Simulation summary

When hexagonal AlPN$_{2}$ (P-6m2) is calculated with PET-MAD-S 1.6 (machine-learned potential) (remark: doubtful: it includes the strain energy of another functional's geometry), the formation energy is 0.00 eV atom⁻¹.
We ran r²SCAN on HfWC (Pnma) (remark: doubtful: it includes the strain energy of another functional's geometry) and found that its formation energy is -0.45 eV atom⁻¹.
When trigonal Sn$_{2}$TiS$_{3}$Se$_{3}$ (P3m1) is calculated with optB88-vdW, the formation energy is -0.68 eV atom⁻¹.
When monoclinic Ga$_{3}$AlPAs$_{3}$ (Pm) is calculated with GGA-PBEsol, the formation energy is -0.36 eV atom⁻¹.
We ran GGA-PBEsol on tetragonal Na$_{2}$SiBrI$_{5}$ (I4mm) and found that its formation energy is -0.84 eV atom⁻¹.
When rhombohedral ordered In$_{0.5}$Al$_{1.5}$O$_{3}$ (R3) is calculated with r²SCAN (remark: doubtful: it includes the strain energy of another functional's geometry), the formation energy is -2.94 eV atom⁻¹.
When trigonal PbCdTe$_{2}$ (P3m1) is calculated with TPSS (remark: doubtful: it includes the strain energy of another functional's geometry), the formation energy is -0.27 eV atom⁻¹.
When monoclinic ordered Sn$_{0.5}$Si$_{0.5}$O$_{2}$ (P2) is calculated with SCAN (remark: doubtful: it includes the strain energy of another functional's geometry), the formation energy is -2.22 eV atom⁻¹.
When orthorhombic Y$_{2}$InN$_{3}$ (Immm) is calculated with GGA-PBEsol (remark: doubtful: it includes the strain energy of another functional's geometry), the formation energy is -1.17 eV atom⁻¹.
When cubic PtCuAl (F-43m) is calculated with PET-OMat-S (machine-learned potential), the formation energy is -0.29 eV atom⁻¹.
We ran rSCAN on a 2D slab of TiReS$_{2}$Se$_{2}$ (remark: doubtful: it includes the strain energy of another functional's geometry) and found that its formation energy is -0.89 eV atom⁻¹.
We ran GGA-PBE on Mn3CuO4 (R-3m) (remark: doubtful: it includes the strain energy of another functional's geometry) and found that its formation energy is -1.11 eV atom⁻¹.
We ran GGA-PBEsol on monoclinic PtPd$_{4}$RuSi$_{3}$ (Pm) and found that its formation energy is -0.62 eV atom⁻¹.
We ran GGA-PBE on tetragonal Na$_{2}$Si$_{2}$O$_{5}$ (I4$_{1}$/a) (remark: doubtful: it includes the strain energy of another functional's geometry) and found that its formation energy is -2.47 eV atom⁻¹. In the lab, Na2Si2O5 (phase not stated) shows a formation enthalpy of -2470.1 kJ/mol (298.15 K, solution calorimetry).
When tetragonal TlNaBa$_{2}$I$_{6}$ (P4/mmm) is calculated with GGA-PBE, the formation energy is -1.37 eV atom⁻¹.
We ran GGA-PBEsol on monoclinic In$_{3}$P$_{2}$As (Cm) and found that its formation energy is -0.19 eV atom⁻¹.